Simulation summary

Calculations on a Si dangling bond (backed by three O) near the interface of SiO2 on Si(001) (model 3) (3.6 Å into the amorphous SiO2 from interface 2, total charge 0, reaction: Si• + H2O → Si-OH + H) with r2SCAN + harmonic transition-state theory (remark: one path at one site in one model; the bonds that change differ from those named; the products have a lower arrangement; only H's modes are counted; no tunnelling; not checked against measurements) yield a kinetic isotope effect on the reverse rate, hydrogen over deuterium (at 125 °C) of 1.3 and a kinetic isotope effect on the reverse rate, hydrogen over deuterium (at 400 °C) of 1.4.

With r2SCAN on r2SCAN+rVV10 geometries, we obtain for a substrate-free HfO<sub>2</sub> film 2 cation layers thick, cut parallel to the (001) plane of the monoclinic P21/c crystal (26 Å² surface cell, 2 H<sub>2</sub>O added to each of the top and bottom faces) (remark: the same calculation in r2SCAN+rVV10 missed its lab check; the bare film is only metastable) an energy change from the bare film (per H2O taken up, negative if favorable) of -1.722 eV.

With r2SCAN, we obtain for a Si-site vacancy in ZrSiO<sub>4</sub> (#141) (net magnetization 1 μB (q = -3), 0 μB (q = -4)) (remark: one charge is never the lowest (negative U); this method missed its lab check) a transition level above valence band (-3/-4) of 1.98 eV and a transition level below conduction band (-3/-4) of 3.25 eV.

With r2SCAN, we obtain for interstitial nitrogen near the interface between amorphous Al<sub>2</sub>O<sub>3</sub> and the underlying amorphous InGaZn<sub>4</sub>O<sub>7</sub> (1.7 Å into the amorphous InGaZn4O7 from interface 1, bonded to 1 Al + 2 O at charge +3, bonded to 1 O + 3 Zn at charge -1, Fermi level at the VBM of amorphous InGaZn4O7, against N2 molecules) (remark: one site in one model; its depth differs with its charge; not checked against measurements) a formation energy (charge +1) of 2.65 eV.

Calculations on a surface O atom (bonded to 2 H and Zn; donating an H bond to I, donating an H bond to O; 0.6 Å above the adsorbate-free surface's top heavy atom) beside reacted SiH2I2 (split into SiH2 (on O) and 2 × I (on Zn)) on (0001)-oriented wurtzite-phase ZnO, surface-hydroxylated to 5.6 bridging OH groups/nm² (θ = 0.92 nm⁻²) with PBEsol ΔSCF on r2SCAN+rVV10 geometries (remark: its lab check passed, but had no case like this; the slab has an unscreened polarization field; the slab's own field lowers the top's lines by roughly 0.2 eV against the substrate's; other products may be lower) yield a core-level O 1s binding energy (from the vacuum level of the adsorbate-free surface, calibrated to one measured line) of 536.33 eV and a core-level O 1s binding-energy shift (relative to the substrate's own line) of 2.81 eV.

Calculations on a Ga atom (neighbours O at 1.83, 1.85, 1.89 and 1.97 Å; nearest metal Ga at 2.99 Å; 4.15 Å from the defect) at an O vacancy holding one H (charge 0; as H on metal; the missing O was bonded to 1 In and 2 Ga; nearest metals Ga at 1.9 Å, In at 2.2 Å, Ga at 2.3 Å, Ga at 3.1 Å and Ga at 3.5 Å) in amorphous In-Ga mixed oxide with a molar In-to-Ga ratio of 1:5 with r2SCAN (remark: a learned potential made the glass; this form is never the stable one in HSE06) yield a net s spin on the atom (in its PAW sphere) of 0.023 electrons, a net p spin on the atom (in its PAW sphere) of 0.030 electrons and a net d spin on the atom (in its PAW sphere) of 0.009 electrons.

With r2SCAN with HSE06 band edges, we obtain for interstitial Cl in Ga7AlAs8 (F-43m) (an ordered alloy) (remark: a lower state may be missing) a highest stable charge of 1 e and a lowest stable charge of -1 e.

With r2SCAN, we obtain for an In atom (bonded to 5 O; 3.91 Å from the defect) at an O vacancy with one H 2.8 Å away (charge -1; as H on metal; the missing O was bonded to 3 In; the metals nearest to the vacant site are In at 1.5 Å, In at 1.9 Å, In at 2.3 Å, In at 2.8 Å and In at 3.4 Å) in amorphous In-Zn mixed oxide with a molar In-to-Zn ratio of 5:1 (remark: such values missed their lab check, which had only other elements; a learned potential made the glass; metals trap two of the electrons, and in HSE06 such forms are almost never as stable as charge +1) a quadrupole coupling C_Q of ¹¹⁵In of -146 MHz and a field-gradient asymmetry η of 0.89.

Calculations on (Ca, Hf) co-substituted perovskite SrTiO<sub>3</sub> (6 Ca on Sr sites and 6 Hf on Ti sites per 8 formula units) (space group P1, single quasi-random configuration, relaxed stress-free cell, referred to pseudocubic axes a ≤ b ≤ c) with r2SCAN+rVV10 (remark: not checked against measurements) yield a lattice constant a of 3.954 Å, a lattice constant b of 3.960 Å, a lattice constant c of 3.985 Å and a volume per formula unit of 62.37 Å³.

Calculations on an O atom (bonded to 2 In and 1 Ga; 3.71 Å from the defect) at an O vacancy (charge 0; the missing O was bonded to 2 In and 1 Ga; nearest metals In at 1.6 Å, Ga at 1.7 Å, In at 2.2 Å, In at 3.1 Å and Zn at 3.5 Å) in amorphous oxide with a metal composition of In:Ga:Zn = 3:1:1 with LAK on r2SCAN geometries (remark: such values missed their lab check; a learned potential made the glass) yield a quadrupole coupling C_Q of ¹⁷O of 4.61 MHz.

Calculations on an O atom (bonded to 2 In and 2 Ga at 1.92 to 2.48 Å) in amorphous In-Ga mixed oxide with a molar In-to-Ga ratio of 1:1 (non-defective cell, melt-quench realization 7) with r2SCAN with semicore states (remark: such values missed their lab check; a learned potential made the glass) yield a quadrupole coupling C_Q of ¹⁷O of 3.38 MHz.

With r2SCAN on r2SCAN+rVV10 geometries, we obtain for a substrate-free HfO<sub>2</sub> film 6 cation layers thick, cut parallel to the (001) plane of the monoclinic P21/c crystal (2×1 supercell, non-passivated, 2 Lu_Hf and 1 V_O in each 53 Å² cell, dopants placed in the outermost cation layer) (remark: the same calculation in r2SCAN+rVV10 missed its lab check) a segregation energy from the film's middle (negative if favorable) of -0.820 eV per Lu.

With r2SCAN, we obtain for an ordered alloy with P on 1 of 16 Ge sites in Ge (#227) (electrically neutral R3m cell of Ge<sub>15</sub>P, tensile test along [111], fully relaxed apart from the imposed strain) (remark: not checked against measurements; earlier instabilities weren't tested) an ideal tensile strength (first peak of the true stress) of 12.4 GPa, an engineering tensile strain at the peak stress of 17.5 % and a change in the ideal tensile strength from the pure host's of -15.0 %.

With ωB97M-V//ωB97X-D3(BJ), we obtain for the gas-phase reaction MoCl5 + Si(OH)(NH2)3 → Mo(OSi(NH2)3)Cl4 + HCl (second reactant: a molecular model of a silanol on nitride; surface modeled: silicon nitride) (remark: not checked against measurements; the new group bends back onto the metal, which a surface may not allow) a reaction enthalpy at 298 K of -100.2 kJ/mol, a Gibbs energy of reaction at 100 °C and 1 bar of -79.2 kJ/mol, a Gibbs energy of reaction at 200 °C and 1 bar of -73.1 kJ/mol, a Gibbs energy of reaction at 300 °C and 1 bar of -67.0 kJ/mol and a Gibbs energy of reaction at 400 °C and 1 bar of -60.8 kJ/mol.

Calculations on vanadium (V, which isn't a vacancy) on Al's site in alpha-Al2O3 (R-3c) (charge -1, spin 3/2, about C3 symmetry, nucleus: Al with 6 O at 1.81 to 1.98 Å, 3.52 Å from the atom with the most spin, mean of 3 alike) with HSE06 yield a quadrupole coupling eQVzz/h of ²⁷Al of -3.78 MHz, a field-gradient asymmetry η of 0.67, a net spin on the atom (in its Voronoi cell) of 0.002 electrons, a net s spin on the atom (in its PAW sphere) of 0.001 electrons and a net p spin on the atom (in its PAW sphere) of 0.001 electrons.

With HSE06, we obtain for interstitial O near the interface of SiO<sub>2</sub> on Si<sub>0.5</sub>Ge<sub>0.5</sub>(001) strained to Si (0.4 Å into the Si0.5Ge0.5 from interface 1, bonded to 1 Ge + 1 Si at charge 0) (remark: one site in one model) a net spin moment (charge state 0) of 0.00 μB, a length of the O atom's shortest bond, to Si (charge state 0) of 1.598 Å and an intrinsic atomic orbital (IAO) charge of the O atom (charge state 0) of -0.89 e.

Calculations on an intermediate of the gas-phase silylation PtCl2(CO)2 + SiHCl3 → Pt(SiCl3)Cl(CO)2 + HCl (singlet, whose only reacting bonds are the old Pt-Cl and the new Pt-Si) with r2SCAN-D4//ωB97X-D3(BJ) (remark: not checked against measurements) yield an enthalpy at 298 K relative to the separated reactants of 35.7 kJ/mol.

With PBEsol, we obtain for the band of the antisymmetric C-H stretch of CH3 bonded to C (mixed with the antisymmetric C-H stretch of CH2 bonded to C and Zn; 3 modes per cell) at the reacting site after the step O-H* + ZnEt2 → O-ZnEt* + C2H6 on amorphous InGaZnO4 with 6.9 OH per nm² (1.2 nm² cell) (remark: such values missed their lab check in r2SCAN+rVV10; one small patch, and a learned potential made the glass; the product may have lower forms) a harmonic wavenumber (intensity-weighted mean) of 2999 cm-1.

With LAK on r2SCAN geometries, we obtain for a Ga atom (bonded to 4 O at 1.82 to 1.90 Å) (the lower in coupling of 2 such) in amorphous Ga-Zn mixed oxide with a molar Ga-to-Zn ratio of 5:1 (non-defective cell, melt-quench realization 5) (remark: such values missed their lab check; a learned potential made the glass) a quadrupole coupling C_Q of ⁷¹Ga of -12.0 MHz.

Calculations on an Au interstitial in Aurivillius-phase SrBi<sub>2</sub>Ta<sub>2</sub>O<sub>9</sub> (#36) with DD-RSH-CAM (remark: a lower state may be missing; spin-orbit coupling matters here, and is left out; less sure for a partly filled d or f shell; an unsure finite-size correction; this method missed its lab check) yield a transition level above valence band (+5/+3) of 1.25 eV and a transition level below conduction band (+5/+3) of 3.18 eV.

Calculations on the gas-phase reaction ZrCl3(Me-amd) → ZrCl3 + Me-amd (Me-amd: N,N'-dimethylacetamidinato) with a collision-limit estimate on CCSD(T)//PBE0-D3(BJ) (remark: not checked against measurements; the program warned about an electronic state) yield a log10 of an upper bound on the high-pressure rate constant in s⁻¹ (200 °C) of -32.6, a log10 of an upper bound on the high-pressure rate constant in s⁻¹ (300 °C) of -23.6 and a log10 of an upper bound on the high-pressure rate constant in s⁻¹ (400 °C) of -17.3.

Calculations on the gas-phase ion-pair formation e⁻ + TeMe(NiPr2) → Te(NiPr2)⁺ + CH3⁻ + e⁻ with PBE0-D3(BJ)//ωB97X-D3(BJ) (remark: not checked against measurements; a ground state's spin is unsure) yield a thermochemical threshold energy at 0 K of 9.18 eV.

With optB86b-vdW on r2SCAN geometries, we obtain for K on Os's site in OsAl (Pm-3m) (remark: not checked against measurements) a solution energy (against bulk K and bulk Os) of 5.03 eV.

Calculations on one Zr atom on free-standing monolayer 1H-TaS2 with O in place of one S of the upper face (where it lands from below) with rev-vdW-DF2 yield a Bader charge of Zr of 1.56 e, a Hirshfeld moment of Zr of 0.00 μB, a net spin moment of 0.0 μB, a shortest Zr-S distance of 2.35 Å and a shortest Zr-Ta distance of 3.12 Å.